First-principles data

| Crystal | Space group | System | Method | Remark | Lowest zone-centre optic mode frequency (negative when imaginary) [cm⁻¹] |
|---|---|---|---|---|---|
| tetragonal tungsten(VI) oxide | P4/nmm, no. 129 | -1.5% biaxial strain in the (001) plane | PBEsol | - | -111.7 |
| Mo<sub>2</sub>W | P-3m1, no. 164 | - | PET-OMAD-S (machine-learned potential) | - | 173.2 |
| Zr2CuAuIn | Cmmm | - | MACE-MPA-0 (machine-learned potential) | - | 58.56 |
| Ni<sub>6</sub>FeMn | P4/mmm, no. 123 | - | MACE-MPA-0 (machine-learned potential) | - | 145.2 |
| ordered Ge<sub>0.75</sub>Si<sub>0.25</sub> | P3m1, no. 156 | - | PBEsol | - | 51.76 |
| 3R-MoS2 | R3m | at 1 GPa | LDA | - | 297.1 |
| BiLiGe<sub>2</sub>O<sub>6</sub> | P4/mmm, no. 123 | at 9 GPa | PBE | - | -222.7 |
| CuYOTe | Pmm2, no. 25 | - | SevenNet-0 (machine-learned potential) | - | 36.89 |
| SnZrBa<sub>2</sub>O<sub>6</sub> | P4/mmm, no. 123 | - | PBE | - | 79.60 |
| Zn6P3As | R-3m | - | PET-MAD-S 1.6 (machine-learned potential) | - | -37.14 |
| MoNbN<sub>2</sub> | Pmm2, no. 25 | - | SevenNet-0 (machine-learned potential) | - | 124.9 |
| ScInN2 | P4/mmm | +2% uniaxial strain along [001] | SevenNet-0 (machine-learned potential) | - | 153.4 |
| Ge<sub>5</sub>Si | P-62m, no. 189 | - | GFN1-xTB (tight binding) | - | 52.65 |
| InGaPSb | Pmm2 | - | CHGNet 0.3.0 (machine-learned potential) | doubtful: it relaxed to a cell whose proportions differ from the given one's by over 8% | 44.55 |
| hexagonal sodium antimonide | - | +1.6% biaxial strain in the (0001) plane, other dimensions held | RPBE | - | 37.51 |
| ordered CoGe<sub>0.5</sub>Si<sub>0.5</sub> | P2<sub>1</sub>, no. 4 | - | r²SCAN | - | 122.0 |
| SnZrSe<sub>4</sub> | - | sheet, on the lattice of ZrSnS4 | PBE | - | 26.76 |
| NaAuO<sub>2</sub> (sodium aurate) | P-3m1, no. 164 | - | MACE-MPA-0 (machine-learned potential) | - | -274.3 |
| CaAg2O2 | I41/amd | - | MACE-MPA-0 (machine-learned potential) | - | -122.7 |
| NbAs (niobium arsenide) | I4<sub>1</sub>md, no. 109 | +1.5% uniaxial strain along [100] | PBEsol | - | 148.2 |
| BiCo<sub>2</sub>CuO<sub>4</sub> | C2/m, no. 12 | - | PBEsol | - | 48.08 |
| Sr<sub>2</sub>BaO<sub>3</sub> | P-3m1, no. 164 | -3% uniaxial strain along [0001], other dimensions held | SevenNet-l3i5 (machine-learned potential) | - | 71.64 |
| wurtzite zinc(II) oxide | - | -0.5% uniaxial strain along [0001] | PBE | - | 92.02 |
| Al<sub>5</sub>P<sub>2</sub>As<sub>2</sub>Sb | I-4m2, no. 119 | - | GFN1-xTB (tight binding) | - | 10.53 |
| NbTa3Si4 | Pmm2 | - | PET-OMAD-S (machine-learned potential) | - | 51.64 |
| Cd<sub>3</sub>SeTe<sub>2</sub> | P3m1, no. 156 | - | PBE+D3 | - | 21.80 |
| Al<sub>2</sub>NiNb | I-4m2, no. 119 | +3% biaxial strain in the (001) plane | LDA | - | 120.2 |
| Ba3CdF8 | Pm-3m | - | PET-MAD-S 1.6 (machine-learned potential) | - | -77.13 |
| TiSiO4 | C2 | - | SevenNet-0 (machine-learned potential) | - | -28.80 |
| ordered Zr<sub>0.5</sub>Ti<sub>0.5</sub>O<sub>2</sub> | C2/m, no. 12 | - | PET-OMat-S (machine-learned potential) | - | 105.4 |
| ordered Sb<sub>0.5</sub>As<sub>2.5</sub>Ga<sub>2</sub> | I-4, no. 82 | - | PET-OMat-S+D3(BJ) (machine-learned potential) | - | 61.12 |
| Ga<sub>2</sub>B<sub>2</sub>AsPSb<sub>2</sub> | Pm, no. 6 | - | PET-OMat-S+D3(BJ) (machine-learned potential) | - | 49.89 |